Computed values

IrPt2, (10-10) film, about 12 Å thick ({211} on the underlying cubic axes)
functional: DFT (r2SCAN)
work function Φ: 5.52 eV

tetragonal ZrIrPtZn (1 0 0) (I-4m2, tetragonal), 8.2 Å thin film
functional: BLYP
work function Φ: 3.38 eV

Al5Si (P-62m), (10-10) surface, 8.4 Å film
functional: DFT-LDA
work function Φ: 4.30 eV

hexagonal Hf3Au2CuAl3 (10-10) (P-62m, hexagonal), 5.8 Å thin film
functional: DFT (PBEsol)
work function Φ: 4.03 eV